Computed values

a Ga vacancy with added 2 H near the interface of amorphous HfO2 on amorphous InGa3Zn2O8, 3.0 Å into the amorphous InGa3Zn2O8 from interface 1 by HISS (remark: one site in one model; shallow levels aren't counted; the passivant doesn't stay bonded at the defect; includes a wider rearrangement of the stack) → most stable defect charge state with the Fermi energy at the amorphous InGa3Zn2O8 valence-band edge 2 e, charge state of lowest formation energy at the conduction band minimum of amorphous InGa3Zn2O8 -1 e
V_O with added N near the a-Al2O3/a-InGa3Zn2O8 interface, 0.7 Å into the amorphous Al2O3 from interface 1 by TASK (remark: one site in one model; shallow levels aren't counted; includes a wider rearrangement of the stack; a charge that is stable in HSE06 wasn't tried in r2SCAN) → most stable defect charge state with the Fermi energy at the amorphous InGa3Zn2O8 valence-band edge 1 e, charge state of lowest formation energy at the conduction band minimum of amorphous InGa3Zn2O8 -1 e